According to r²SCAN, the H–Cl complex (H_i–Cl_S) in 2H-tungsten disulphide (2H polytype, at the measured lattice, charge 0, Cs symmetry, atom: the defect's H, with 1 W and 1 Cl as neighbours) has a bond angle W-H-Cl of 158 degrees.